First-principles data

Task: estimate the HSE06 with spin-orbit coupling where it matters, averaged at 300 K, over all directions result for rhombohedral CaGa2N2 (space group R-3m, No. 166).
Answer: avg. m_h* at the HSE06 level 0.41 m₀